PBEsol0 gives ScVP2O8 (space group C2/m) (remark: doubtful) a theoretical widest band gap in the vicinity of the Fermi level of 4.040 eV.

hybrid DFT (HSE06) gives a C(S) center (site 2 of 3) in wurtz-stannite Cu2CdSiS4 (1 in every 16 substituted) a theoretical widest band gap in the vicinity of the Fermi level of 1.665 eV and a theoretical energy gap between occupied and unoccupied states of 0.401 eV. Experiment gives undoped Cu2CdSiS4 (wurtz-stannite, Pmn21) a band gap of 2.45 eV (300 K, indirect).

r2SCAN+D3(BJ) gives a Be(Si) center (site 3 of 3) in 6H-SiC (1 in every 24 substituted) a theoretical widest band gap in the vicinity of the Fermi level of 1.853 eV and a theoretical energy gap between occupied and unoccupied states of 0.000 eV. In experiments on undoped SiC (6H, P63mc), the band gap is 3.02 eV (indirect).

hybrid DFT (HSE06) gives a neutral P vacancy (site 6 of 6) in Ga3Al5P8 (space group Amm2) (32-atom cell) (remark: doubtful) a theoretical widest band gap in the vicinity of the Fermi level of 1.232 eV and a cell spin magnetic moment of 1 μ_B.

hybrid DFT (HSE06) predicts that MgVSiO5 (space group Cc) (remark: doubtful) has a theoretical widest band gap in the vicinity of the Fermi level of 2.950 eV.

PBE0-1/3 gives a neutral As(Sb) center in InGa3As2Sb2 (space group Cmm2) (periodic cell with 32 atoms) a theoretical widest band gap in the vicinity of the Fermi level of 1.318 eV and a theoretical energy gap between occupied and unoccupied states of 1.318 eV.

AK13 predicts that a neutral N(C) center (site 2 of 2) in Tl2CN2 (space group P-1) (periodic cell with 30 atoms) has a theoretical widest band gap in the vicinity of the Fermi level of 2.486 eV and a theoretical energy gap between occupied and unoccupied states of 0.000 eV.

r2SCAN+rVV10 predicts that Ga11SiP4As6Sb2 (space group Cm) has a theoretical widest band gap in the vicinity of the Fermi level of 0.249 eV and a theoretical energy gap between occupied and unoccupied states of 0.000 eV.